Q: What does PBEsol give for Y2SnGe (C2/m) (2 + 2 superlattice)?
A: The formation energy from the elements is -0.90 eV per atom.

Task: estimate the HISS result for monoclinic AlScAg2O4 (#10) (1 + 1 superlattice).
Answer: harmonic mean of the directional hole effective masses 0.810 m0

Task: estimate the HISS result for rhombohedral TmCsO2 (#166).
Answer: mean density of states in a window of roughly ±0.4 eV centred on E_F 0.647 states/eV per atom, spin polarisation of the electronic states near the Fermi level -100 % and highest spin moment of any atom 1.937 μB

Q: What does r2SCAN give for tetragonal InTlCu2Se4 (#82) (1 + 1 superlattice)?
A: The formation energy from the elements is -0.43 eV per atom.

Q: What does r2SCAN give for orthorhombic HgCdOTe (#24) (1 + 1 superlattice)?
A: The theoretical density is 7.702 g/cm^3, the average distance from each atom to its closest neighbor is 2.391 angstrom, the a-axis length is 5.847 angstrom, the b lattice parameter is 5.861 angstrom, the mean Cd–neighbor distance (2 nearest neighbors) is 2.204 angstrom and the mean Hg–neighbor distance (2 nearest neighbors) is 2.325 angstrom.

Q: What does HSE06+BSE give for magnesium metasilicate post-perovskite?
A: The BSE refractive index at 589 nm is 1.848.
As measured, MgSiO3 (clinoenstatite) has a refractive index of 1.66 (at 589 nm, single value).

Q: What does PBEsol give for triclinic AlAgCl3I (#1)?
A: The volume is 31.0 Å³/atom.

Task: estimate the rev-vdW-DF2 result for GaAlSeS (P3m1).
Answer: formation energy from the elements -0.78 eV per atom

Task: estimate the PBEsol result for tetragonal Al3Ru2 (#139).
Answer: formation energy from the elements -0.68 eV per atom

Task: estimate the EAM (force field) result for monoclinic Pd2Pt2W (#12).
Answer: volume 15.5 Å³/atom

Q: What does r2SCAN give for tetragonal Pd3Co (#139)?
A: The volume is 14.2 Å³/atom.

Q: What does PET-MAD-S 1.6 (machine-learned potential) give for orthorhombic ZnMgSrBaN (#25) (2 + 2 superlattice)?
A: The formation energy from the elements is -0.40 eV per atom.

Q: What does r2SCAN+D3(BJ) give for a sheet of Ni2AsSe2 (two layers, parallel, Se over As)?
A: The WF is 5.36 eV.

Task: estimate the rVV10 result for an ultrathin sheet of SnAt2 (two layers, parallel, At over At).
Answer: ionization potential 5.41 eV

Q: What does LDA give for orthorhombic Ga4Co6FeMn (#65) (1 + 1 superlattice) (remark: doubtful: it includes the strain energy of another functional's geometry)?
A: The formation energy from the elements is -0.24 eV per atom.

Task: estimate the r2SCAN-L result for hexagonal Ni3Sb (#194) (remark: doubtful: it includes the strain energy of another functional's geometry).
Answer: formation energy from the elements -0.08 eV per atom
As measured, Ni3Sb (δ, Pmmn) has a formation enthalpy of -75.3 kJ/mol.

Q: What does HSE06 give for orthorhombic Ir2TaScSb2 (#31)?
A: The theoretical energy band gap is 1.33 eV.

Task: estimate the r2SCAN+rVV10 result for tetragonal SnSr6SiO2 (#123) (2 + 2 superlattice).
Answer: volume 26.0 Å³/atom

Q: What does MS-B86bl give for tetragonal Co3MoTi4 (#123) (remark: doubtful: it includes the strain energy of another functional's geometry)?
A: The formation energy from the elements is -0.31 eV per atom.

Task: estimate the r2SCAN+D3(BJ) result for an ultrathin sheet of NbS2H (two layers, parallel, S over S).
Answer: theoretical energy band gap 2.32 eV

Q: What does MS0 give for trigonal Al2InScSb4 (#156) (1 + 1 superlattice)?
A: The mean density of states in a window of roughly ±0.4 eV centred on E_F is 0.302 states/eV per atom.

Task: estimate the MVS result for tetragonal GaMnSm (#129).
Answer: net magnetic moment μ 3.24 μB/atom

Q: What does SCAN give for tetragonal HgZnAg2Pd4 (#123) (1 + 1 superlattice)?
A: The volume is 15.8 Å³/atom.

Task: estimate the r2SCAN result for Co4LiGaGe2 (P4/mmm) (1 + 1 superlattice).
Answer: volume 11.2 Å³/atom